We ran HSE06 on r2SCAN geometries on an O atom (bonded to 3 In and 1 Zn at 2.15 to 2.29 Å) in reduced-density amorphous InGaZnO4 (ρ = 5.53 g cm⁻³) (quenched sample no. 1, free of defects) (remark: such values missed their lab check; a learned potential made the glass) and found that its quadrupole coupling C_Q of ¹⁷O is -1.38 MHz.